Simulation summary

Cu2Au2Sn (P4/mbm) by r2SCAN meta-GGA → spectral reflectance R(λ) at 450 nm 63 %, spectral reflectance R(λ) at 550 nm 71 %, spectral reflectance R(λ) at 633 nm 75 %, spectral reflectance R(λ) at 650 nm 76 %
Ir2Sn3 (P63/mmc), 193Ir Mössbauer parameters by r2SCAN meta-GGA → iridium isomer shift referenced to metallic iridium -0.09 mm/s
CaSc2Pd2 (P4/mbm) by r2SCAN meta-GGA → plasma frequency 3.27 eV, square root of the mean-square Fermi velocity 3.43 ×10⁵ m/s, product of resistivity and mean free path 16.7 ×10⁻¹⁶ Ω m², lowest plasma frequency ωp 3.21 eV, maximum Drude plasma frequency 3.30 eV, resistivity × MFP along the best axis 16.0 ×10⁻¹⁶ Ω m²
Ti4Sn(PO4)6 (R-3) by r2SCAN meta-GGA → shear modulus of elasticity 55.2 GPa, modulus of elasticity in tension 131 GPa, Poisson's ratio ν 0.19, volumetric mass density 3.21 g/cm3, B 64.5 GPa, universal anisotropy factor AU 0.67
Ca2Te3O8 (P-1) by r2SCAN shifted to the HSE06 gap → energy at which direct absorption first reaches 1 per micrometre 4.40 eV, calculated absorption threshold measured from the band-gap energy 0.06 eV, energy at which direct absorption first reaches 10 per micrometre 4.68 eV, optical absorption coefficient for vertical transitions at a wavelength of 589 nm 0.00 per μm, ideal solar cell efficiency η (thickness L = 0.5 μm, direct absorption) 0.0 %
La2MgIn (P4/mmm) by r2SCAN meta-GGA → interband ε2 at 3 eV 9.9, interband ε2 at 5 eV 5.1
Zr3IrN (Cmcm) by r2SCAN meta-GGA → Zr 4d orbital occupancy per atom 2.8, mean energy of the filled zirconium 4d states measured from the Fermi level -2.51 eV, Ir 5d orbital occupancy per atom 7.9, mean energy of the filled iridium 5d states measured from the Fermi level -3.22 eV, N 2p orbital occupancy per atom 4.1, mean energy of the filled nitrogen 2p states measured from the Fermi level -4.76 eV
InHfF6 (Fm-3m) by r2SCAN meta-GGA → largest magnetic moment from the spin density integrated over an atomic sphere 0.24 Bohr magnetons
Cs2BeP2Se6 (C2/c) by r2SCAN+rVV10 → E_above_hull 0.0 meV per atom, cohesive energy 3.41 eV/atom, volumetric mass density 4.23 g/cm3
ScFe2B6 (Immm) by r2SCAN meta-GGA → plasma frequency 1.93 eV, square root of the mean-square Fermi velocity 2.15 ×10⁵ m/s, product of resistivity and mean free path 30.9 ×10⁻¹⁶ Ω m², lowest plasma frequency ωp 1.82 eV, maximum Drude plasma frequency 2.08 eV, resistivity × MFP along the best axis 25.8 ×10⁻¹⁶ Ω m²
CoPt2Te6 (C2/m) by r2SCAN+rVV10 → mean imaginary part of the interband dielectric function from 800 to 2500 nm 17
FrCaH3 (Pm-3m) by r2SCAN shifted to the HSE06 gap → energy at which direct absorption first reaches 10 per micrometre 4.48 eV, optical absorption coefficient for vertical transitions at a wavelength of 589 nm 0.00 per μm, ideal solar cell efficiency η (thickness L = 0.5 μm, direct absorption) 0.0 %
SmCrS3 (Pnma) by r2SCAN meta-GGA → average electron effective mass 0.52 m_0
La4AsSe3 (Cmmm) by r2SCAN+rVV10 → unscreened Drude plasma frequency ħω_p 4.46 eV, smallest principal value of unscreened ħω_p 4.31 eV, lowest plasmon energy 1.79 eV, transparency window width above the plasmon energy 0.00 eV, solar absorptance of an opaque sample 52 %, visible transmittance T_vis at a film thickness of 10 nm 74 %
brucite-type Mn(OH)2 by r2SCAN+U+rVV10 → Pugh's ratio B/G 1.76, longitudinal acoustic velocity 5.48 km s⁻¹, shear wave velocity 3.12 km s⁻¹, average sound velocity 3.46 km s⁻¹, Debye temperature TD 500 K, κph,min 1.5 W/m·K
NiPt3Zn2 (P4/mmm) by r2SCAN meta-GGA → N(EF) 0.42 per eV per atom
Sr3In8Ge3 (Immm) by r2SCAN meta-GGA → unscreened Drude plasma frequency ħω_p 3.61 eV, smallest principal value of unscreened ħω_p 3.03 eV, lowest plasmon energy 11.60 eV, plasmonic quality factor −ε1/ε2 at 633 nm 0.36, solar absorptance of an opaque sample 32 %, visible transmittance T_vis at a film thickness of 10 nm 17 %
SrMgMn(PO4)2 (P-1) by r2SCAN+U → Mn 3d orbital occupancy per atom 5.2, Mn 3d-band center vs. VBM (occupied states) -2.18 eV, P 3p orbital occupancy per atom 1.0, P 3p-band center vs. VBM (occupied states) -6.19 eV, O 2p orbital occupancy per atom 5.1, O 2p-band center vs. VBM (occupied states) -3.94 eV
delafossite AgAlO2 (R-3m) by r2SCAN shifted to the HSE06 gap → zero-frequency electronic refractive index 2.22, high-frequency dielectric constant 4.92, 589 nm refractive index 2.32, birefringence in the long-wavelength limit 0.084, birefringence (λ = 589 nm) 0.119, reciprocal dispersive power 16
HfRh6Ge4 (P-6m2) by r2SCAN meta-GGA → avg. Bader charge (Hf) 1.85 e, avg. Bader charge (Rh) -0.51 e, avg. Bader charge (Ge) 0.30 e
AgCl2 (C2/m) by r2SCAN+rVV10 → Weiss temperature -97 K
LaNb2Ru2 (I4/mmm) by r2SCAN meta-GGA → magnitude of the Nb quadrupole coupling constant 81.5 MHz, frequency of the uppermost Nb NQR line 13.6 MHz, EFG Vzz (Ru) -9.78 ×10²¹ V/m², EFG asymmetry parameter η at the Ru site 0.00, magnitude of the Ru quadrupole coupling constant 109 MHz, frequency of the uppermost Ru NQR line 32.6 MHz
CaPdSi3 (I4mm) by r2SCAN meta-GGA → L* value 74, color coordinate a* 3, CIELAB b* -6, CIE 1976 a,b chroma 7
HgMnCl4 (R-3m) by r2SCAN+U+rVV10 → magnetic ordering (Curie) temperature 8.8 K, mean-field ordering temperature 24 K, Weiss temperature 24 K, bandwidth of spin-wave excitations 3.7 meV
ScGaMoO6 (P42nm) by r2SCAN meta-GGA → avg. Bader charge (Sc) 2.14 e, avg. Bader charge (Ga) 2.05 e, avg. Bader charge (Mo) 2.92 e, avg. Bader charge (O) -1.19 e
BaMgS2 (Pnma) by r2SCAN+rVV10 → electron DOS mass mde 0.53 m_0, effective density of states in the conduction band at room temperature 9.8e+18 cm^-3, CB1–CB2 separation 0.58 eV, hole effective mass mh* 1.1 m_0, hole density-of-states effective mass 2.5 m_0, effective DOS Nv (T = 300 K) 9.8e+19 cm^-3
Sc3PdGa5 (P-62m) by r2SCAN meta-GGA (remark: metallic, and in good metals electrons carry most of the heat) → electronic thermal conductivity LσT at room temperature (Wiedemann–Franz) 25 W/m·K, Pugh's ratio B/G 1.50, longitudinal acoustic velocity 5.65 km s⁻¹, shear wave velocity 3.36 km s⁻¹, average sound velocity 3.72 km s⁻¹, Debye temperature TD 427 K, κph,min 1.0 W/m·K
NiC4O4·4H2O (C2/c) by r2SCAN+U+rVV10 → bulk modulus K 34 GPa
Ti3RhAl2C (Fd-3m) by r2SCAN meta-GGA → absorption cross section per unit volume of a small sphere in water from 400 to 700 nm 16 μm²/μm³, absorption cross section per unit volume of a small sphere in water from 700 to 1350 nm 6.0 μm²/μm³
NbVCo2Si2 (Pm) by r2SCAN meta-GGA → electron DOS mass mde 0.46 m_0, effective density of states in the conduction band at room temperature 7.7e+18 cm^-3, CB1–CB2 separation 0.09 eV, hole effective mass mh* 1.2 m_0, hole density-of-states effective mass 2.6 m_0, effective DOS Nv (T = 300 K) 1.1e+20 cm^-3
Mg5In6Al (Immm) by r2SCAN meta-GGA → In 5s PDOS at EF (states/eV/In atom) 0.10, In 5p PDOS at EF (states/eV/In atom) 0.37, Al 3p PDOS at EF (states/eV/Al atom) 0.28
Tl3NpCl6 (P21/c) by r2SCAN+rVV10 → net spin moment 0.40 μ_B/atom